Computed values

Compound & Space group & Theory & Remark & Birefringence (n$_e$ − n$_o$) \\
\hline
TlPF$_6$ (thallous hexafluorophosphate) & R$\bar{3}$, rhombohedral & PBEsol & doubtful: two programs disagree under PBEsol & 0.038 \\
SrMg$_2$TeO$_6$ & R$\bar{3}$, rhombohedral & PBEsol & doubtful: two programs disagree under PBEsol & 0.065 \\